DFT results

compound & symmetry & system & functional & result \\
\hline
In$_3$Y$_5$O$_{12}$ & P1, #1 & - & r2SCAN & average distance d$_{avg}$ from Y to the 6 nearest atoms 2.307 angstrom \\
TiWO$_4$(100) slab & I$\bar{4}$m2, #119 & 7.8 Å thick layer & r2SCAN & work function 3.81 eV \\
VTaSe$_8$ & P422, #89 & - & PBEsol & lattice parameter a 5.817 angstrom; unit cell dimension c 6.272 angstrom; crystallographic density D$_x$ 6.758 g/cm3; mean nearest-neighbor separation 2.555 angstrom; average distance d$_{avg}$ from V to the 8 nearest atoms 2.579 angstrom \\
RuAl & P4/mmm & Ga substituting for Al, under -2.4% of biaxial strain in the (001) plane, 1 in 16 & PBEsol & electronic density of states near the Fermi level (within about 0.4 eV) 0.704 states/eV per atom \\